Calculated properties

r2SCAN+rVV10 run on isolated slab with 5 metal-atom layers built from bulk P21/c ZrO2 in the (111) orientation, with 2 adsorbed H2O per face in a 49 Å² surface unit cell (remark: not checked against measurements) finished: average bond length d_avg between surface OH and its 1 coordinating cation = 2.10 Å, ⟨q_Bader⟩ of μ_1-OH at the surface = -0.68 e, mean d(M–OH) for surface OH bonded to 2 cations = 2.14 Å, average Bader charge of surface OH bonded to 2 cations = -0.68 e, average bond length d_avg between surface H2O and its 1 coordinating cation = 2.23 Å, ⟨q_Bader⟩ of μ_1-H2O at the surface = 0.00 e
r2SCAN+rVV10 run on isolated slab with 12 metal-atom layers built from bulk P21/c Hf0.5Zr0.5O2 in the (011) orientation, Hf planes alternating with Zr planes, no capping or adsorbates (remark: not checked against measurements) finished: ECoN in cation layer 1 from the surface (mean of both sides) = 5.25, ECoN in cation layer 2 from the surface (mean of both sides) = 6.4, ECoN in cation layer 3 from the surface (mean of both sides) = 6.8, ECoN in cation layer 4 from the surface (mean of both sides) = 6.75, ECoN in cation layer 5 from the surface (mean of both sides) = 6.8, ECoN in cation layer 6 from the surface (mean of both sides) = 6.7
transition-state theory on r2SCAN+rVV10 run on amorphous Al2O3 with 7.2 OH/nm², reaction PCl3 → PCl2(HO)* + Cl* (in which its P-Cl bond parts, with what it took from the surface in brackets), lateral cell area 1.11 nm², under 10 Pa of gas (remark: this method missed its lab check on sticking probabilities; includes a surface proton's move; no saddle was found; one patch of a glass that a learned potential made; the slab has a lower form) finished: log10 of the one-way (forward) rate per site in s⁻¹ at 250 °C, with no reverse reaction = 4.3
LAK ΔSCF on r2SCAN geometries run on TaN(001)–amorphous HfO2–TaN(001) junction, Ta atom (bonded to 4 N at 2.14 to 2.27 Å; 0.3 Å outside the electrode's outer plane) in a stack (remark: atoms' shifts narrowly missed their lab check; one small model of the interface) finished: ΔEB(Ta 4f) relative to TaF5 vapor (solid referred to the Fermi level, vapor to the vacuum level) = -12.15 eV, ΔBE (Ta 4f, vs. electrode-interior mean) = -0.49 eV
PBE0-D3(BJ)/SMD//B3LYP-D4 run on HF2⁻-induced cleavage in water of the Ge–Si bond in a Ge(OSiH3)(SiH3)2-SiH3 cluster representing SiGe below its native oxide layer, plus 3 explicit H2O, etchant conc. 1 M, proceeding directly with no adduct on a path other than the lowest found (remark: this method missed its lab check; ωB97M-V's barriers for Ge and SiGe are far above those from measured etch rates) finished: activation free energy at 25 °C (largest rise from the reactants or any earlier minimum) = 160.1 kJ/mol
r2SCAN+SOC run on Heusler ScNi2In, cell and coordinates from the r²SCAN meta-GGA finished: vF (Fermi-surface average) = 5.36 ×10⁵ m/s
r2SCAN+rVV10 run on vacancy-compensated Sr-doped Pca2₁ ZrO2, Sr on 3.12% of cation sites and vacancies on 1.56% of O sites, (111)-oriented film at -1% epitaxial strain, biaxial, one Zr31SrO63 special quasirandom structure, uniform switching through the t-phase finished: average relative displacement of anions and cations on polarization reversal = 0.545 Å, effective charge of an anion over its travel = -1.98 e
ωB97X-D3(BJ) run on product complex of the gas-phase ligand exchange Ir(EtCp)(cod) + Al(CH3)3 → Ir(CH3)(cod) + Al(EtCp)(CH3)2, singlet; cod: 1,5-cyclooctadiene finished: d(Ir–C) for the bond broken by the reaction = 2.30 Å, Ir-C Mayer bond order (bond broken by the reaction) = 0.88, d(Al–C) for the bond broken by the reaction = 2.91 Å, Al-C Mayer bond order (bond broken by the reaction) = 0.07, Ir-C bond distance (bond that forms during the reaction) = 2.08 Å, Ir-C MBO (bond formed on reaction) = 1.04
scalar-relativistic r2SCAN run on pair of neutral Pd and Cs atoms in vacuum, different orbitals for different spins, lowest state found finished: number of excess majority-spin electrons at a distance of 1.4 Å = 1, number of excess majority-spin electrons at a distance of 1.5 Å = 1, number of excess majority-spin electrons at a distance of 1.6 Å = 1, number of excess majority-spin electrons at a distance of 1.8 Å = 1, number of excess majority-spin electrons at a distance of 2 Å = 1, number of excess majority-spin electrons at a distance of 2.2 Å = 1
r2SCAN + T-matrix and Boltzmann transport run on Si, C interstitial defect (C_i), uncharged (remark: this method missed its lab check; rough, as its electronic state depends on the k-points; rough, as an atom is too loosely held to be harmonic) finished: n_defect for a 10% reduction in κL at room temperature = 3.1e+18 cm⁻³, n_defect for a 50% reduction in κL at room temperature = 6e+19 cm⁻³
transition-state theory on ωB97M-V//r2SCAN+rVV10 run on amorphous SiO2 with 4.1 OH/nm², reaction [C4H9O3P]H* + MoO2Cl2 → [C4H9O3P]MoO2Cl* + HCl at a full inhibitor layer of butylphosphonic acid (bound by BuPO3H2 + OH* → PC4H10O3* + H2O; 3.4 per nm²), lateral cell area 1.45 nm², under 10 Pa of gas (remark: not checked against measurements; one patch of a glass that a learned potential made; the slab has a lower form; with estimated vibrations) finished: Arrhenius Ea of the reaction from the adsorbed state at 400 °C = 0.47 eV, lg(k/s⁻¹) for the reaction starting from the adsorbed state, 400 °C = 9.7, log10 of the reaction probability at 400 °C = -1.2
ωB97M-V//ωB97X-D3(BJ) run on CCl2I⁺ formation from gas-phase CCl2BrI (e⁻ + CCl2BrI → CCl2I⁺ + Br + 2e⁻) finished: reaction threshold energy from thermochemistry at 0 K = 9.96 eV
r²SCAN run on amorphous multicomponent oxide with In, Ga and Zn cations in a mole ratio of 1:1:2, Zn atom (bonded to 4 O; 2.60 Å from the defect) at interstitial H (charge +1; as a hydroxyl; nearest metals Zn at 2.3 Å, Zn at 2.6 Å, Zn at 2.6 Å, In at 2.7 Å and In at 2.8 Å) (remark: not checked against measurements; a learned potential made the glass; without the cell's charged background, about 0.2 eV higher per unit of positive charge; with the core hole its sign may differ) finished: initial-state chemical shift of the Zn 1s binding energy from its mean in the defect-free film = 0.17 eV, initial-state Zn 1s core-level shift (CLS) from the same atom's binding energy in the pristine structure = -0.05 eV
r2SCAN+rVV10//rev-vdW-DF2 run on hydrogenation of hfac* by CH3CH2OH* to hfacH* and CH3CH2O* on Rh(111), Hhfac: hexafluoroacetylacetone (enol), hfac: hexafluoroacetylacetonate (remark: not checked against measurements; the slab's lower magnetic state isn't used) finished: reaction energy for separately adsorbed reactants and products = -0.20 eV
PBEsol on r2SCAN geometries run on MoSi2 (space group #139), Si vacancy (V_Si) diffusion, self-diffusion, chemical potentials bounded by the elemental phases or spontaneous vacancy formation, competing compounds not considered (remark: the same calculation in r2SCAN missed its lab check; may not be converged with the cell's size; diffusion in real samples may be far faster) finished: activation energy of diffusion with equilibrium vacancies, Mo-rich = 2.28 eV, activation energy of diffusion with equilibrium vacancies, Si-rich = 3.18 eV
transition-state theory on optB88-vdW//r2SCAN+rVV10 run on bare Mo(110), trimethylindium adsorbed on a full inhibitor layer of aniline (bound by aniline → C6H6N* + ½ H2; 2.6 per nm²), less one molecule per cell,, 1.54 nm² cell (remark: not checked against measurements; with estimated vibrations) finished: Arrhenius activation energy of molecular desorption at 250 °C = 1.97 eV, log10 k_des (k_des in s⁻¹) for desorption of the intact molecule at 150 °C = -4.8, log10 k_des (k_des in s⁻¹) for desorption of the intact molecule at 250 °C = -0.3, log10 k_des (k_des in s⁻¹) for desorption of the intact molecule at 350 °C = 2.8